Computed values

RbCuFe(PO4)2 [P21/c] | r²SCAN+U | critical temperature for antiferromagnetic order: 33 K | mean-field critical temperature: 71 K | Curie–Weiss θ: -92 K | spin wave (SW) bandwidth WSW: 28 meV | highest magnon speed: 4.2 km/s | lowest spin-wave speed c_min: 1.3 km/s
trigonal CaLa3Al8 [#156] | r²SCAN | ratio of absorption cross-section to particle volume for a small sphere suspended in water at wavelengths of 400 to 700 nm: 13 μm²/μm³ | ratio of absorption cross-section to particle volume for a small sphere suspended in water at wavelengths of 700 to 1350 nm: 4.3 μm²/μm³
monoclinic BiSb3S6 [#11] | r²SCAN+rVV10 | C11: 53.6 GPa | C12: 27.3 GPa | C13: 21.4 GPa | C22: 95.9 GPa | C23: 21.5 GPa | C33: 44.2 GPa
orthorhombic K2InSb [#57] | r²SCAN+rVV10 | average atomic basin volume of potassium from Bader analysis: 23.7 Å³ | average atomic basin volume of indium from Bader analysis: 38.6 Å³ | average atomic basin volume of antimony from Bader analysis: 53.3 Å³
orthorhombic U2TiS5 [#62] | r²SCAN | U 6d orbital occupancy per atom: 2.1 | U 5f orbital occupancy per atom: 3.1 | centroid of the occupied U 5f PDOS (EF = 0): -0.67 eV | Ti 3d orbital occupancy per atom: 2.6 | centroid of the occupied Ti 3d PDOS (EF = 0): -3.33 eV | S 3p orbital occupancy per atom: 4.5
Rb3Ca4F12 [Im-3] | r²SCAN | magnetic moment per atom: 0.05 μ_B/atom
orthorhombic NaPa2UO8 [#22] | r²SCAN | effective mass of electrons: 11.00 m_e
VFe6Ge [P4/mmm] | r²SCAN | local magnetic moment on V: -1.60 Bohr magnetons | local magnetic moment on Ge: -0.07 Bohr magnetons
monoclinic PSe3Cl [#4] | r²SCAN+rVV10 | hole eff. mass (3° from [101]): 0.97 m_e | hole effective mass along the b axis: 1.7 m_e | hole eff. mass (4° from [10−1]): 4.0 m_e
Heusler TbAu2In | r²SCAN | imaginary dielectric function ε2 (interband only) at 3 eV: 6.1 | imaginary dielectric function ε2 (interband only) at 5 eV: 6.5
cubic BaSnO3 [Pm-3m] | r²SCAN | C11: 293 GPa | C12: 91.6 GPa | C44: 104 GPa
Mg4RhGa [I4/mcm] | r²SCAN | cell volume per atom: 19.2 A^3/atom